DFT results

At the SevenNet-0 (machine-learned potential) level, HfGeSe4 (I41/a) shows a volume per atom of 23 A^3/atom.

According to PET-OMat-S (machine-learned potential), tetragonal Mn3Ga ([001] axis strained uniaxially by +2%) (remark: without LO-TO splitting) has a highest phonon wavenumber at q = 0 (without LO–TO splitting) of 254 cm⁻¹.

According to DFT-r2SCAN, tetragonal Ca4AsSbO (I4mm) (-0.8% isotropic strain within the (100) plane) has an elastic strain energy of 1.161 meV atom⁻¹ and a half-trace of the in-plane stress tensor (compression negative) of -0.976 GPa.

At the DFT (LDA) level, trigonal Sn4S2Se5Te (P3m1) shows a volume per atom of 24 A^3/atom.

According to PET-OMAD-S (machine-learned potential), orthorhombic InGaAl3As5 (Imm2) has a volume per atom of 24 A^3/atom.

According to DFT-PBEsol, Sc3GaAl2N6 (P-3m1) has a volume per atom of 10 A^3/atom.

According to DFT-r2SCAN, α-GeTe (R3m) (+0.5% uniaxial strain along [1-100]) (remark: without LO-TO splitting) has a highest phonon wavenumber at q = 0 (without LO–TO splitting) of 157 cm⁻¹. Measurements on unstrained GeTe (rhombohedral, R3m) find a highest zone-centre phonon of 122 cm⁻¹ (A1 mode, Raman).

According to mBEEF, Cs2HgIBr3 (Immm) has a volume per atom of 44 A^3/atom.

At the DFT-r2SCAN level, B4 zinc oxide (-2.25% isotropic strain within the (10-10) plane) shows a lattice parameter c of 5.094 Å, a density of 5.835 g/cm3, an average nearest-neighbour interatomic distance of 1.958 Å, a shortest Zn nearest-neighbour distance of 1.958 Å, a largest Zn–ligand distance in the first coordination shell of 1.969 Å and a lattice strain perpendicular to the (10-10) planes of 2.628 %. Experiment gives unstrained ZnO (hexagonal, P63mc) a = 3.249, c = 5.205 Å and a density of 5.66 g/cm³.

According to DFT-HSE06, La3LuO6 (P3m1) (at 10 GPa) has a theoretical energy gap of 5.4 eV.

According to DFT (LDA), orthorhombic InAl2B2As5 (Imm2) has a volume per atom of 19 A^3/atom.

At the DFT-PBEsol level, orthorhombic CsLiAuBi (Ama2) shows a volume per atom of 35 A^3/atom.